Calculated properties

In5AlGa2Te8 [C2] was studied in DFT-r2SCAN (remark: doubtful: the cell and its end members may not have kept one structure), where its mixing enthalpy with respect to C2 In5Ga3Te8 and C2 In5Al3Te8 equals 34.59 meV per atom.